Formula	Symmetry	System	Theory	ħω_po [meV]	Longitudinal elastic constant supplied to AMSET [GPa]
ZnTiN2	#33	temperature: 300, carriers: electrons, doping: 19	r2SCAN	79	252